Simulation summary

Task: estimate the DFT-r2SCAN result for orthorhombic Sr2Ag2Al (Fdd2, No. 43).
Answer: bulk elastic modulus 41 GPa